Sn on Zr's site in ZrO2 in Pca21 was studied in r2SCAN with HSE06 band edges (remark: further charges may be stable), where its charge-state transition level (0/2-) referenced to the VBM equals 4.35 eV and its charge-state transition level (0/2-) under the CBM equals 1.15 eV. Within hybrid DFT (HSE06), a defect pair of substitutional Ga and substitutional Zn in silicon-I is found to have an acceptor ionization energy (0/1-) of 0.23 eV and a charge-state transition level (0/1-) under the CBM of 0.91 eV. P substituting for Si in In₂Si₂O₇ (indium disilicate) in #12 was studied in DD-RSH-CAM, where its charge-state transition level (1+/0) referenced to the VBM equals 6.45 eV and its donor ionization energy (1+/0) equals 0.07 eV. Within hybrid DFT (HSE06), substitutional Be in cubic diamond (carbon) is found to have a charge-state transition level (1+/0) referenced to the VBM of 0.09 eV, a donor ionization energy (1+/0) of 5.21 eV, an acceptor ionization energy (0/1-) of 1.07 eV, a charge-state transition level (0/1-) under the CBM of 4.23 eV, a charge-state transition level (1-/2-) referenced to the VBM of 2.24 eV and a charge-state transition level (1-/2-) under the CBM of 3.07 eV. Within PBE0, S substituting for N in cubic boron nitride (remark: at or just beyond a band edge in HSE06) is found to have a charge-state transition level (1+/1-) referenced to the VBM of 6.27 eV and a charge-state transition level (1+/1-) under the CBM of 0.29 eV. Within DD-RSH-CAM, a N monovacancy in ordered Sc₀.₂₅Al₀.₇₅N in #8 (Wyck. 2a, frac. coords. 0.3 0 0.29) (remark: further charges may be stable) is found to have a charge-state transition level (3+/2+) referenced to the VBM of 2.06 eV, a charge-state transition level (3+/2+) under the CBM of 3.58 eV, a charge-state transition level (2+/1+) referenced to the VBM of 2.44 eV, a charge-state transition level (2+/1+) under the CBM of 3.20 eV, a charge-state transition level (1+/0) referenced to the VBM of 4.51 eV and a donor ionization energy (1+/0) of 1.13 eV. Within r2SCAN+rVV10 with HSE06 band edges, Cr on In's site in In2AlAs3 in I-4m2 is found to have a charge-state transition level (1+/0) referenced to the VBM of 0.05 eV, a donor ionization energy (1+/0) of 1.07 eV, an acceptor ionization energy (0/1-) of 0.88 eV and a charge-state transition level (0/1-) under the CBM of 0.24 eV. Within hybrid DFT (HSE06), N substituting for O in Ca₃Zn₃Te₂O₁₂ in #230 is found to have a charge-state transition level (1+/0) referenced to the VBM of 1.24 eV, a donor ionization energy (1+/0) of 2.99 eV, an acceptor ionization energy (0/1-) of 2.57 eV and a charge-state transition level (0/1-) under the CBM of 1.66 eV. Within DD-RSH-CAM, a Cu monovacancy in Cu₂CdSiSe₄ in #31 is found to have an acceptor ionization energy (0/1-) of 0.07 eV and a charge-state transition level (0/1-) under the CBM of 2.06 eV. A Cd monovacancy in HgCd₂O₃ in #166 was studied in r2SCAN with HSE06 band edges (remark: further charges may be stable), where its charge-state transition level (2+/1-) referenced to the VBM equals 0.57 eV, its charge-state transition level (2+/1-) under the CBM equals 0.75 eV, its charge-state transition level (1-/2-) referenced to the VBM equals 0.73 eV and its charge-state transition level (1-/2-) under the CBM equals 0.58 eV. Mn on Y's site in YAl7N8 in Cm was studied in r2SCAN with HSE06 band edges (remark: Its formation energy is below zero at every Fermi level, so either the crystal takes up this defect in bulk, or a competing phase that would limit it isn't listed), where its charge-state transition level (2+/1+) referenced to the VBM equals 1.27 eV and its charge-state transition level (2+/1+) under the CBM equals 3.26 eV. Within hybrid DFT (HSE06), a defect pair of Ta substituting for Hf and a Hf monovacancy in ordered Hf₀.₅Zr₀.₅O₂ in #7 (alloy with ordered site occupancy) (remark: Ta_Hf–v_Hf(-4) may not be converged; Ta_Hf–v_Hf(-5) may not be converged) is found to have a charge-state transition level (4-/5-) referenced to the VBM of 5.44 eV and a charge-state transition level (4-/5-) under the CBM of 0.15 eV.